Computed values

| compound | symmetry | system | method | E_form [eV per atom] | measured |
|---|---|---|---|---|---|
| HfNiSb | F-43m | - | DFT-r2SCAN | -0.58 | - |
| Tc3CO | P-3m1 | - | DFT-PBEsol | -0.54 | - |
| Ti5Nb3B8C4 | R-3m | - | DFT-r2SCAN | -0.96 | - |
| Zr3Zn2Si3 | Pmma | - | DFT-r2SCAN | -0.66 | - |
| La2Ti2SiO9 | C2/m | - | DFT-r2SCAN | -3.54 | - |
| Be18Zr19Te18 | Amm2 | no spin | r²SCAN+rVV10 | -0.70 | - |
| Ca3GeO | Pnma | - | DFT-r2SCAN | -1.74 | - |
| Rb2PdSi5S12 | P4/nbm | - | DFT-r2SCAN | -0.90 | - |
| Ag18AuHg3In6 | C2/m | - | DFT-r2SCAN | -0.03 | - |
| MoTeO6 | P21/c | - | r²SCAN+U | -1.45 | - |
| Cs2MgBeAs2 | Ibam | - | r²SCAN+rVV10 | -0.62 | - |
| Pd5AuSn2 | Pbam | - | DFT-r2SCAN | -0.43 | - |
| Sn3Sb4 | R-3m | - | r²SCAN+rVV10 | 0.01 | - |
| TiRu4Si5 | P4/mmm | - | DFT-r2SCAN | -0.67 | - |
| Ba7Ca8Ni(O2)16 | P1 | - | PBE0 | -1.83 | - |
| Gd3NbO7 | Cmcm | - | r²SCAN+rVV10 | -3.62 | - |
| TaRe | Pm-3m | - | r²SCAN+rVV10 | -0.51 | - |
| MgPt2Ga2 | P-3m1 | - | DFT-HSE06 | -0.81 | - |
| CuMg2ScTe4 | I-4 | - | r²SCAN+rVV10 | -0.86 | - |
| PbBiMn2AlO8 | C2/m | - | r²SCAN+U+rVV10 | -1.97 | - |
| Sb2Po3 | C2/m | - | r²SCAN+D4 | -0.04 | - |
| Ca2Y6Th2Sc2C15 | P2/m | - | DFT-PBEsol | -0.27 | - |
| Ba35HgO36 | P3m1 | - | DFT-r2SCAN | -2.67 | - |
| LaNb2N4 | Cmcm | - | DFT-r2SCAN | -1.38 | - |
| MnAlReO7 | P-3 | - | r²SCAN+U+rVV10 | -2.16 | - |
| Ti6Ta2Co17Al7 | Fm-3m | - | DFT-r2SCAN | -0.51 | - |
| W9As | P4/nmm | - | DFT-r2SCAN | 0.03 | - |
| CsRb(SH)(SeH) | P2_1 | - | r²SCAN+rVV10 | -0.88 | - |
| Rb3BiO | Cm | - | r²SCAN+rVV10 | -0.95 | - |
| Ag2Ti8N9 | P-3m1 | - | DFT-r2SCAN | -1.60 | - |
| TaN | P6_3/mmc | - | DFT-PBEsol | -1.25 | TaN (phase not stated): formation enthalpy -243.3 kJ/mol (298 K) |
| Ti2Au2Zn | I4/mmm | - | DFT-r2SCAN | -0.41 | - |